Calculated properties

Calculations on rutile tungsten(IV) oxide (space group P42/mnm) with SG4 yield a N(E) within ~0.4 eV of EF of 0.271 states/eV per atom.
With HSE, we obtain for HfTaPd10 (space group C2/m) a N(E) within ~0.4 eV of EF of 0.296 states/eV per atom and a mixing energy relative to TaPd5 and HfPd5 in the Cmmm structure of -1.497 meV atom⁻¹.
With GGA-PBEsol, we obtain for Cu3AsS4 (space group Pmn21) (+1% biaxial strain in the (100) plane) a N(E) within ~0.4 eV of EF of 0.229 states/eV per atom, a strain energy of 1.695 meV atom⁻¹ and a mean in-plane stress σ∥ (positive = tensile) of 1.504 GPa.
With HISS, we obtain for V6Mo3Mn2Cr (space group Cmmm) a N(E) within ~0.4 eV of EF of 0.526 states/eV per atom and a mixing energy relative to V2MoCr and V2MoMn in the P4/mmm structure of -4.202 meV atom⁻¹.
With r²SCAN, we obtain for ZrNi6Si4 (space group P-6m2) a N(E) within ~0.4 eV of EF of 0.479 states/eV per atom.
Calculations on corundum-type vanadium trioxide with BEEF-vdW yield a N(E) within ~0.4 eV of EF of 0.718 states/eV per atom, a spin polarization near the Fermi level of 87.56 % and a maximum atom-resolved spin moment of 1.896 Bohr magnetons. Experimentally, it has an ordered moment of 1.2 μB (for V).
With BEEF-vdW, we obtain for Ba9Te2Se (space group C2/m) a N(E) within ~0.4 eV of EF of 1.344 states/eV per atom.
Calculations on VMoIr6 (space group Fm-3m) with r2SCAN-L yield a N(E) within ~0.4 eV of EF of 0.784 states/eV per atom.
Calculations on Co4CuAgAl4 (space group Pm) with optB86b-vdW yield a N(E) within ~0.4 eV of EF of 0.852 states/eV per atom, a spin polarization near the Fermi level of -28.55 % and a maximum atom-resolved spin moment of 0.909 Bohr magnetons.
Calculations on ordered Hf2AlSi0.5Ge1.5 (space group Cm) with r2SCAN+SOC yield a N(E) within ~0.4 eV of EF of 0.363 states/eV per atom and a mixing energy relative to Hf2AlSi2 and Hf2AlGe2 in the Immm structure of 4.218 meV atom⁻¹.
With GGA-PBEsol, we obtain for face-centered cubic metallic rhodium a N(E) within ~0.4 eV of EF of 1.368 states/eV per atom, a shear modulus (VRH average) of 180.1 GPa, a Hill-averaged Young's modulus of 449.5 GPa, a C11 of 477.9 GPa, a C12 of 206.9 GPa and a C44 of 217.9 GPa. Measurements on Rh (Fm-3m) find a shear modulus of 147 GPa (fcc), a Young's modulus of 379 GPa (293 K, low reliability), a C11 of 413 GPa (fcc, 300 K), a C12 of 194 GPa (fcc, 300 K) and a C44 of 184 GPa (single crystal).
With r²SCAN, we obtain for SrTaP2O8 (space group C2/m) (ε_biax = +2% in the (001) plane, all other strains zero) a N(E) within ~0.4 eV of EF of 0.304 states/eV per atom, a strain energy of 5.964 meV atom⁻¹ and a mean in-plane stress σ∥ (positive = tensile) of 3.383 GPa.